First-principles data

Formula & Case & Method & Remark & Result \\
\hline
an As vacancy with added 2 F near the interface of Al2O3 on As-terminated In0.5Ga0.5As(001) & 1.1 Å into the In0.5Ga0.5As from interface 1, the upper As-terminated (001) face of In0.5Ga0.5As against Al2O3 & HSE06 & one site in one model; not checked against measurements & defect passivation energy with a reservoir of F$_{2}$ molecules and a mid-gap Fermi level in In$_{0.5}$Ga$_{0.5}$As (negative for an exothermic reaction) -9.33 eV; passivation reaction energy (negative if exothermic) from 2 HF, releasing H2 (Fermi level at mid-gap of In0.5Ga0.5As) -3.52 eV \\
an N dangling bond (backed by three Ga) with added F near the interface of Al2O3 on Al0.25Ga0.75N(0001) & 1.2 Å into the Al0.25Ga0.75N from interface 2, the N face, (000-1), of Al0.25Ga0.75N against Al2O3 & HSE06 & one site in one model; the site was built around H, so may be tight; a lower structure may be missing; the passivant doesn't stay bonded at the defect; the defect moves or rebonds away from this site; its depth differs with its charge; not checked against measurements & defect passivation energy with a reservoir of F$_{2}$ molecules and a mid-gap Fermi level in Al$_{0.25}$Ga$_{0.75}$N (negative for an exothermic reaction) -2.09 eV; reaction energy of passivation by HF with 1/2 H$_{2}$ released (negative if exothermic), E$_{F}$ at mid-gap of Al$_{0.25}$Ga$_{0.75}$N 0.81 eV \\